{"formula": "monoclinic Zr₄IrPtNi₂Ge₈", "sg": "Cm, no. 8", "xc": "MACE-MPA-0 (machine-learned potential)", "cell volume per atom [Å3/atom]": 17.8}
{"formula": "orthorhombic La₃Ir", "sg": "Pnma, no. 62", "xc": "r2SCAN+D3(BJ)", "cell volume per atom [Å3/atom]": 30.6}
{"formula": "monoclinic Zn₂Hg₃STe₄", "sg": "Cm, no. 8", "xc": "r2SCAN", "cell volume per atom [Å3/atom]": 30.8}
{"formula": "monoclinic Cd₃AlGa₂Bi₃Te₃", "sg": "Cm, no. 8", "xc": "HSE06", "cell volume per atom [Å3/atom]": 33.6}